Computed values

Crystal & Symmetry & Method & Remark & Formation energy from the elements [eV per atom] \\
\hline
orthorhombic C₆H₂F₂N₂O & P2₁2₁2₁, No. 19 & rVV10 & - & -0.22 \\
orthorhombic Cr1 N4 Nb1 V2 & Cmmm, No. 65 & GGA-PBEsol & - & -0.96 \\
cubic Cu1 Rh1 Sc2 & Fm3̄m, No. 225 & r²SCAN & - & -0.67 \\
monoclinic O20 P4 V3 W1 & P2, No. 3 & PBE+U & - & -2.47 \\
cubic Ca1 Fe1 Ge1 O6 Sr1 & F4̄3m, No. 216 & HSE & doubtful: it includes the strain energy of another functional's geometry & -2.13 \\
trigonal Cu2 Ge1 Se4 Sr1 & P3₂21, No. 154 & r²SCAN & - & -0.81 \\
ScCu4P2 & P42/mnm & r²SCAN & - & -0.54 \\
orthorhombic La1 O4 W1 & Cmmm, No. 65 & LDA & - & -2.83 \\
monoclinic Ni1 Ru4 Si5 & C2/m, No. 12 & HSE & - & -0.64 \\
ScGa2Al2 & I4/mmm & r²SCAN & - & -0.28 \\
Si2H7NS & Cc & rVV10 & - & -0.23 \\
tetragonal Ge2 Pb3 Sn1 & I4̄m2, No. 119 & LAK & doubtful: it includes the strain energy of another functional's geometry & 0.17 \\